Simulation summary

BLYP gives tetragonal Ni5SiP in P4/mmm, #123 a DOS within ~0.2 eV of EF of 0.573 states/eV per atom.
SCAN predicts that L12 Pt3Ag ((001) plane strained biaxially by +0.8%) (remark: doubtful) has a DOS within ~0.2 eV of EF of 0.838 states/eV per atom.
GGA-PBEsol predicts that monoclinic MgSc2HfN4 in P2/m, #10 (uniaxial strain ∥ [100]: +2%) has a DOS within ~0.2 eV of EF of 0.042 states/eV per atom, an elastic strain energy of 5.136 meV atom⁻¹ and a uniaxial stress (tension positive) of 7.347 GPa.
HSE06 hybrid DFT predicts that YPdSi2 in R-3m (on the lattice of YPdGe2) has a DOS within ~0.2 eV of EF of 0.304 states/eV per atom and an avg. Fermi velocity vF of 7.032 10⁵ m/s.
GGA-PBEsol gives Ga3C in R-3m (on the lattice of Al3C) a DOS within ~0.2 eV of EF of 0.319 states/eV per atom, an avg. Fermi velocity vF of 8.808 10⁵ m/s, a direction-averaged Drude plasma frequency of 7.588 eV, an in-plane Drude plasma frequency of 7.871 eV, a c-axis Drude plasma frequency of 6.989 eV and a directionally averaged resistivity–mean free path product of 8.905 10⁻¹⁶ Ω m².
MS2 gives rhombohedral potassium peroxydicarbonate (KCO3) in R-3c, #167 a DOS within ~0.2 eV of EF of 1.086 states/eV per atom.
GGA-PBEsol predicts that hexagonal NbAu2 in P6/mmm, #191 (under an applied pressure of 12 GPa) has a DOS within ~0.2 eV of EF of 0.295 states/eV per atom and an avg. Fermi velocity vF of 6.626 10⁵ m/s.
WC predicts that PdNiAuIn in Pmmm (-3% biaxial strain in the (001) plane, other dimensions held) has a DOS within ~0.2 eV of EF of 0.267 states/eV per atom.
DFT-LDA predicts that rhombohedral Ga5PSb4 in R3m, #160 has a DOS within ~0.2 eV of EF of 0.042 states/eV per atom.
vdW-DF2 predicts that L12 PtCu3 has a DOS within ~0.2 eV of EF of 0.418 states/eV per atom and an avg. Fermi velocity vF of 6.325 10⁵ m/s.
rev-vdW-DF2 gives tetragonal Zr2Ir in I4/mcm, #140 a DOS within ~0.2 eV of EF of 1.198 states/eV per atom.
LDA (VWN) predicts that MgYAlPb2 in P3m1 has a DOS within ~0.2 eV of EF of 0.215 states/eV per atom.